DFT-r2SCAN gives tetragonal Co₈Mo (I4/mmm) a width of hyperbolic range of 0.00 eV and a mean interband ε2 from 800 to 2500 nm of 51. DFT-r2SCAN gives orthorhombic Pd₂Ca₃Ge₃ (Cmcm) a field gradient Vzz (Pd) of 5.74 ×10²¹ V/m², a field gradient's asymmetry (Pd) of 0.56, a quadrupole coupling size (Pd) of 91.6 MHz and a highest NQR line (Pd) of 26.1 MHz.